Calculated properties

| Formula | System | Method | Remark | Distance from the attacked Ta to the leaving N [Å] | Distance from the attacked Ta to the molecule's O [Å] | Distance from the molecule's O to the transferred H [Å] | Distance from the leaving N to the transferred H [Å] |
|---|---|---|---|---|---|---|---|
| a-Ta3N5 | reaction Ta-N + CH3OH → Ta-OCH3 + H-N of one molecule with one Ta-N bond, product, typical 2.09 Å bond, attacked Ta [5 N], leaving N [4 Ta, 97°, 99° and 148° to the bond] | r²SCAN+rVV10 | a learned potential made the glass; other bonds change too; the molecule splits at another bond first; the attacked bond doesn't fully break | 2.24 | 2.03 | 1.50 | 1.07 |